Calculated properties

1. an O vacancy with added 2 H near the interface of monoclinic HfO2(001) on amorphous SiO2, 2.5 Å into the monoclinic HfO2 from interface 1: TASK (remark: one site in one model; the passivant doesn't stay bonded at the defect; its depth differs with its charge; the same calculation in HSE06 missed its lab check) Et − EV (+4/+2, m-HfO2) 1.57 eV